Simulation summary

transition-state theory on optB88-vdW//r2SCAN+rVV10 (no better than guessing on published processes) gives the initial uptake of HfCl4 after the inhibitor pyrrole (100 Pa; a full layer wherever it stays) on clean W(110) surface versus an a-SiO₂ surface with 4.1 OH groups per nm² (precursor supplied at 10 Pa) (remark: r2SCAN+rVV10 missed its lab check on sticking probabilities; first steps on ideal surfaces, not a film's selectivity; one patch of a glass that a learned potential made; the slab has a lower form; this approach missed its lab check on selectivity; uptake on SiO2 is rough; uptake on W(110) may be too low) a lg of the substrate-to-substrate uptake rate ratio, W(110) divided by SiO₂, T = 150 °C of -14.1, a lg of the substrate-to-substrate uptake rate ratio, W(110) divided by SiO₂, T = 250 °C of -12.5 and a lg of the substrate-to-substrate uptake rate ratio, W(110) divided by SiO₂, T = 350 °C of -11.2.